Ga3Co4Cr (space group P4/mmm, No. 123) was studied in r²SCAN, where its intraband plasma frequency equals 2.76 eV, its root-mean-square Fermi velocity equals 2.64 ×10⁵ m/s, its bulk resistivity × electron mean free path equals 22.1 ×10⁻¹⁶ Ω m², its minimum plasma frequency equals 1.10 eV, its maximum Drude plasma frequency equals 3.29 eV and its resistivity–mean free path product along the best axis equals 15.5 ×10⁻¹⁶ Ω m².
Co(C10H8N2)(C2O4) (space group C2, No. 5) was studied in r2SCAN+rVV10, where its Pugh's ratio B/G equals 2.85, its longitudinal wave velocity equals 4.99 km s⁻¹, its shear-wave speed c_s equals 2.44 km s⁻¹, its average speed of sound equals 2.74 km s⁻¹, its Debye temperature T_D equals 355 K and its minimal lattice thermal conductivity (k_min) equals 1.0 W/(m K).
Ga2FeSe3S (space group P1, No. 1) was studied in r²SCAN, where its average Bader volume of Fe equals 14.5 Å^3, its average Bader volume of Ga equals 14.1 Å^3, its average Bader volume of Se equals 31.4 Å^3 and its average Bader volume of S equals 28.4 Å^3.
Within r²SCAN, Co2GdB2 (space group I4/mmm, No. 139) is found to have an unscreened free-carrier plasma energy ħω_p of 4.24 eV, a minimum Drude plasma frequency over polarization directions of 3.74 eV, a lowest plasmon energy ħω_pl of 14.41 eV, an opaque-surface solar absorptance α_sol of 48 %, a daylight transmittance of a 10 nm film of 31 % and a bandwidth of hyperbolic dispersion of 0.00 eV.
Within r2SCAN+rVV10, Cd3In4Cl10 (space group I4/mmm) is found to have an average net Bader charge per Cd atom of 1.23 e, an average net Bader charge per In atom of 0.84 e and an average net Bader charge per Cl atom of -0.71 e.
Within r2SCAN+rVV10, BaLi2Cs2I6 (space group C2/m, No. 12) is found to have a theoretical band-gap energy of 4.26 eV.
Within r²SCAN, ZrHf4Mg2 (space group Cmmm, No. 65) is found to have a nearest-neighbour Hf–Hf distance of 3.08 Å, a nearest-neighbour Mg–Mg distance of 3.10 Å and a nearest-neighbour Zr–Zr distance of 3.10 Å.
Within r²SCAN, In4Pd2MgLa (space group Amm2, No. 38) is found to have a La-5d N(E_F) per eV per La atom of 0.69, a La-4f N(E_F) per eV per La atom of 0.095, a Pd-4d N(E_F) per eV per Pd atom of 0.13, an In-5s N(E_F) per eV per In atom of 0.065 and an In-5p N(E_F) per eV per In atom of 0.38.
Within HSE06, C10H9Br4N3Pt (space group P21/m, No. 11) is found to have a theoretical band-gap energy of 1.93 eV.
Ca2NpO5 (space group C2/c) was studied in r²SCAN, where its effective mass of electrons along the crystallographic c axis equals 1.7 m_e and its electron effective mass along [010] equals 43 m_e.
RhNiCoTa (space group Pmmm, No. 47) was studied in r²SCAN, where its interband ε_2 averaged over 800–2500 nm equals 25.
Rb3H3As2O8 (space group P1) was studied in r2SCAN shifted to the HSE06 gap, where its direct absorption onset at α = 1 μm⁻¹ equals 6.42 eV, its theoretical blueshift of the absorption onset from the bandgap equals 0.63 eV, its direct absorption onset at α = 10 μm⁻¹ equals 7.01 eV, its α at 589 nm (direct transitions only) equals 0.00 per μm and its ideal PCE at 0.5 μm absorber thickness (direct transitions only) equals 0.0 %.
PtMn2Sr8N8 (space group C2/m, No. 12) was studied in r²SCAN, where its K_0 equals 68 GPa.
ScZrFeSi2 (space group C2/m) was studied in r²SCAN, where its mean atomic volume equals 16.4 Å³ per atom.
Within r2SCAN+rVV10, CaYInCl6 (space group P-31c) is found to have an average electron effective mass of 1.60 m_e.
AlGa2Sr6 (space group Immm, No. 71) was studied in r²SCAN, where its maximum ρλ over the transport axes equals 57.8 ×10⁻¹⁶ Ω m² and its current spin polarisation P equals -21 %.